DFT results

At the PBEsol level, orthorhombic Ga₃AsSb₂ (Cmc2₁) shows a unit-cell parameter a of 4.209 Å, a lattice constant b of 21.79 Å and a unit-cell edge length c of 6.924 Å.
According to MACE-MPA-0+D3(BJ) (machine-learned potential), a neutral Sn vacancy defect in rhombohedral ordered ZnSn₀.₅Ge₀.₅O₃ (R3) (relative to the pure elements, supercell of 40 atoms) has a formation enthalpy of 9.0 eV.
At the MACE-MPA-0 (machine-learned potential) level, a neutral Co vacancy defect in tetragonal CaCo₂As₂ (I4/mmm) (relative to the pure elements, supercell of 25 atoms) shows a formation enthalpy of 0.2 eV.
According to HSE06@PBE, GeSiO4 (Pmmm) has a calculated widest band gap in the vicinity of the Fermi level of 4.930 eV and a calculated occupied-unoccupied gap of 4.930 eV.
At the PBEsol level, Tl2InGaSe4 (I-42m) shows a V/N of 26 Å^3/atom.
At the PBEsol level, an Al substitutional on Ni in tetragonal Fe₂CoNi₂ (I4/mmm) (site fraction 1/10) shows a near-Fermi-level density of states (DOS, window half-width ≈ 0.4 eV) of 1.107 states/eV per atom, a spin polarization around the Fermi energy of -22.56 %, a total magnetic moment per cell of 35.64 μB and a largest single-site spin moment (m_max) of 2.435 μB.
According to PBEsol, hexagonal ordered Sn₀.₅Si₀.₅ (P6₃mc) has a highest Γ-point phonon frequency of the simulation cell of 344.4 cm^-1.
According to MACE-MPA-0 (machine-learned potential), FeCo2Pt3 (P4/mmm) has a minimum optical phonon frequency ω_min at the Γ point (imaginary modes negative) of 69.12 cm^-1.